PBE gives a neutral Si vacancy in ZnSiH6 (space group Imma) (32-atom cell) a mean radial shift ⟨Δr⟩ of the defect's first neighbours (negative if inward) of -0.238 Å and a maximum change in position of a host atom of 1.356 Å. PBE gives Sr substituting for La in LaHg2 (space group P6/mmm) (under -3% of biaxial strain in the (0001) plane, 1 in 12) a substitution energy of -0.03 eV.